Simulation summary

Formula	Symmetry	Case	Theory	Remark	Formation energy [eV/atom]	measured
Cs₂Lu₂Bi₂S	I4/mmm	-	PET-OMat-S (machine-learned potential)	-	-1.0	-
Cd₂Zn₄SeTe₅	P3m1	-	DFT (LDA)	-	-0.4	-
NaTbO2	R-3m	-	DFT-r2SCAN	-	-3.1	-
SiSb₂Te₄	R3m	R3m order with 30% unlike pairs	rev-vdW-DF2	-	0.0	-
YAl	Cmcm	-	BEEF-vdW	-	-0.4	-
Sb₃N₅	C2/c	-	vdW-DF-C09	doubtful: it includes the strain energy of another functional's geometry	0.9	-
Ti₃Te₄	R3̄	-	PET-OMat-S (machine-learned potential)	-	-0.7	-
Rb₃SbF₆	R3	-	DFT-PBEsol	-	-2.6	-
δ-Al₃Ni₂	P3̄m1	-	DFT-r2SCAN	-	-0.7	formation enthalpy -283 kJ/mol, or -0.586 eV/atom (δ, 298 K)
ordered Ag₄Al₁.₅Ga₁.₅	Pm	Pm order with 29% unlike pairs	rMS-RPBEl	doubtful: it includes the strain energy of another functional's geometry	-0.1	-
SrCaIrRh₃	R3m	-	DFT-PBEsol	-	-0.3	-
CoMo₂Si₂	C2/m	-	DFT-PBEsol	-	-0.4	-